First-principles data

We ran r2SCAN+rVV10 with PBEsol's Born charges and ε∞ on TiO₂ in the rutile structure ((101)-oriented film fully strained on IrO₂, P21/c symmetry, axes of the ideal rutile cell, monodomain at 0 K and fixed strain) (remark: this method missed its lab check; undoped rutile TiO2 comes out much too soft) and found that its out-of-plane dielectric constant between fields of ±1 MV/cm is 255, its change in out-of-plane polarization from 0 to 1 MV/cm is 22.45 μC/cm2 and its dielectric energy storage density under a field of 1 MV/cm perpendicular to the film is 9.91 J/cm³.
We ran DFT-LDA on perovskite SrTiO3 with 1 La for Sr and 1 Ga for Ti in 8 formula units (one quasi-random cell, stress-free, space group P1, pseudocubic axes a ≤ b ≤ c, single domain at 0 K and fixed strain) (remark: the same calculation in r2SCAN+rVV10 missed its lab check; functionals disagree on how polar it is; the cell is polar, so this may be a frozen ferroelectric's response; omits the quantum motion that keeps real SrTiO3 non-polar) and found that its dielectric constant along c between fields of ±1 MV/cm is 144, its dielectric polarization induced by a c-axis bias of 1 MV/cm of the stiffer polarity is 11.89 μC/cm2, its energy-storage density W at E = 1 MV/cm (E ∥ c, stiffer polarity) is 5.23 J/cm³, its field-induced polarisation along c at 1 MV/cm, softer sense is 13.38 μC/cm2 and its stored energy density at 1 MV/cm along c (softer field polarity) is 5.85 J/cm³.
We ran DFT (PBEsol) on LaScO₃ (perovskite) ((111) layer, +2% equibiaxial strain, P21/c monodomain, pc axes a ≤ b ≤ c, constant-strain conditions at 0 K) (remark: not checked against measurements) and found that its out-of-plane dielectric constant between fields of ±1 MV/cm is 33.3, its change in out-of-plane polarization from 0 to 1 MV/cm is 2.86 μC/cm2 and its dielectric energy storage density under a field of 1 MV/cm perpendicular to the film is 1.43 J/cm³.
When anatase TiO2 ((112) film at -3% biaxial strain, space group C2/c, the ideal anatase cell's axes a ≤ b, single domain at 0 K and fixed strain) is calculated with DFT-LDA (remark: the same calculation in r2SCAN+rVV10 missed its lab check), the out-of-plane dielectric constant between fields of ±1 MV/cm is 54.1, the change in out-of-plane polarization from 0 to 1 MV/cm is 4.70 μC/cm2 and the dielectric energy storage density under a field of 1 MV/cm perpendicular to the film is 2.34 J/cm³.
We ran r2SCAN+rVV10 with PBEsol's Born charges and ε∞ on anatase TiO2 with 1 Sc for Ti and 1 interstitial H in 16 formula units (lowest arrangement found, stress-free, space group Pm, the ideal anatase cell's axes a ≤ b, single domain at 0 K and fixed strain) (remark: this method missed its lab check) and found that its secant permittivity along a between ±1 MV/cm is 60.0, its field-induced polarization along a at 1 MV/cm (stiffer sense) is 5.21 μC/cm2, its energy storage density at 1 MV/cm along the a axis, in the stiffer sense is 2.55 J/cm³, its field-induced polarization along a at 1 MV/cm (softer sense) is 5.23 μC/cm2 and its dielectric energy density under 1 MV/cm applied in the more polarizable sense along a is 2.58 J/cm³.
We ran DFT-LDA on CaSnO₃ (perovskite) (stress-free Pnma structure, pseudocubic axes a ≤ b ≤ c, single domain, 0 K, constant strain) (remark: not checked against measurements) and found that its secant permittivity along a between ±1 MV/cm is 23.4, its induced polarization along the a axis at E = 1 MV/cm is 1.99 μC/cm2 and its energy stored per unit volume at 1 MV/cm in the a direction is 0.99 J/cm³.
When an anatase-phase TiO₂/SnO₂ superlattice with (001) interfaces (2 and 2 cation planes in turn, stress-free, space group Pmma, the ideal anatase cell's axes a ≤ b, single domain at 0 K and fixed strain) is calculated with r2SCAN+rVV10 with PBEsol's Born charges and ε∞ (remark: this method missed its lab check), the out-of-plane dielectric constant between fields of ±1 MV/cm is 13.6, the field-induced out-of-plane polarization at 1 MV/cm is 1.12 μC/cm2 and the stored energy density at an out-of-plane field of 1 MV/cm is 0.56 J/cm³.
We ran r2SCAN+rVV10 with PBEsol's Born charges and ε∞ on perovskite (SrTiO₃)_4 containing 1 substitutional Ba at Sr positions ((001) film at +2% biaxial strain, space group Pmm2, pseudocubic axes a ≤ b, single domain at 0 K and fixed strain) (remark: this method missed its lab check; functionals give different space groups; for one orientation of the dopants; the cell is polar, so this may be a frozen ferroelectric's response; omits the quantum motion that keeps real SrTiO3 non-polar) and found that its out-of-plane dielectric constant between fields of ±1 MV/cm is 92.6, its change in out-of-plane polarization from 0 to 1 MV/cm is 8.11 μC/cm2 and its dielectric energy storage density under a field of 1 MV/cm perpendicular to the film is 3.87 J/cm³.
We ran DFT-LDA on Ti-site co-substituted SrTiO₃ perovskite (1 Al + 1 Ta, 4-f.u. cell) (lowest arrangement found, stress-free, space group P4/m, pseudocubic axes a ≤ b ≤ c, single domain at 0 K and fixed strain) (remark: the same calculation in r2SCAN+rVV10 missed its lab check; omits the quantum motion that keeps real SrTiO3 non-polar) and found that its dielectric constant along c between fields of ±1 MV/cm is 80.6, its induced polarization along c at 1 MV/cm is 7.05 μC/cm2 and its stored energy density U under an electric field of 1 MV/cm along c is 3.18 J/cm³.
When rutile-structured TiO₂ with 1 aluminum substituted for titanium and 1 interstitially incorporated hydrogen per 16 formula units (lowest-energy configuration found, relaxed to zero stress, space group P1, ideal rutile axes with a ≤ b, single domain at 0 K and constant strain) is calculated with DFT-LDA (remark: the same calculation in r2SCAN+rVV10 missed its lab check; the rutile cell can't hold a distortion that may lower it; undoped rutile TiO2 comes out much too soft), the dielectric constant along c between fields of ±1 MV/cm is 175, the dielectric polarization induced by a c-axis bias of 1 MV/cm of the stiffer polarity is 15.13 μC/cm2, the energy-storage density W at E = 1 MV/cm (E ∥ c, stiffer polarity) is 7.09 J/cm³, the field-induced polarisation along c at 1 MV/cm, softer sense is 15.61 μC/cm2 and the stored energy density at 1 MV/cm along c (softer field polarity) is 7.38 J/cm³.
We ran DFT (PBEsol) on Ruddlesden-Popper Sr3Ti2O7 with 1 Ca for Sr in 2 formula units (stress-free, space group P1, the ideal Ruddlesden-Popper cell's axes a ≤ b, single domain at 0 K and fixed strain) (remark: the same calculation in r2SCAN+rVV10 missed its lab check; the cell is polar, so this may be a frozen ferroelectric's response) and found that its secant permittivity along a between ±1 MV/cm is 132, its field-induced polarization along a at 1 MV/cm (stiffer sense) is 10.62 μC/cm2, its energy storage density at 1 MV/cm along the a axis, in the stiffer sense is 4.61 J/cm³, its field-induced polarization along a at 1 MV/cm (softer sense) is 12.56 μC/cm2 and its dielectric energy density under 1 MV/cm applied in the more polarizable sense along a is 5.50 J/cm³.
We ran r2SCAN+rVV10 with PBEsol's Born charges and ε∞ on the anatase phase of TiO₂ ((001) film strained 50% of the way to the lattice of SrVO3, space group I41/amd, the ideal anatase cell's axes a ≤ b, single domain at 0 K and fixed strain) (remark: this method missed its lab check) and found that its out-of-plane dielectric constant between fields of ±1 MV/cm is 27.6, its change in out-of-plane polarization from 0 to 1 MV/cm is 2.35 μC/cm2 and its dielectric energy storage density under a field of 1 MV/cm perpendicular to the film is 1.18 J/cm³.
When perovskite (SrTiO₃)_8 containing 1 substitutional Zn at Sr positions (stress-free, space group Amm2, pseudocubic axes a ≤ b ≤ c, single domain at 0 K and fixed strain) is calculated with DFT (PBEsol) (remark: the same calculation in r2SCAN+rVV10 missed its lab check; the cell is polar, so this may be a frozen ferroelectric's response; omits the quantum motion that keeps real SrTiO3 non-polar), the secant permittivity along a between ±1 MV/cm is 137, the induced polarization along the a axis at E = 1 MV/cm is 12.01 μC/cm2 and the energy stored per unit volume at 1 MV/cm in the a direction is 4.86 J/cm³.
When rutile TiO₂ codoped with 2 Y_Ti and 2 Cl_O per 8 f.u. (lowest arrangement found, stress-free, space group Imma, the ideal rutile cell's axes a ≤ b, single domain at 0 K and fixed strain) is calculated with DFT (PBEsol) (remark: the same calculation in r2SCAN+rVV10 missed its lab check; undoped rutile TiO2 comes out much too soft), the b-axis relative permittivity between −1 and +1 MV/cm is 73.1, the field-induced polarization along b at 1 MV/cm is 6.39 μC/cm2 and the energy storage density at 1 MV/cm along b is 3.11 J/cm³.
We ran r2SCAN+rVV10 with PBEsol's Born charges and ε∞ on TiO₂:Si (rutile, 1 Si_Ti in 8 f.u.) ((001)-oriented single-domain C2/m film, biaxial misfit strain u_m = -2%, parent rutile axes ordered a ≤ b, 0 K, fixed-strain boundary conditions) (remark: this method missed its lab check; undoped rutile TiO2 comes out much too soft) and found that its out-of-plane dielectric constant between fields of ±1 MV/cm is 102, its change in out-of-plane polarization from 0 to 1 MV/cm is 8.95 μC/cm2 and its dielectric energy storage density under a field of 1 MV/cm perpendicular to the film is 4.39 J/cm³.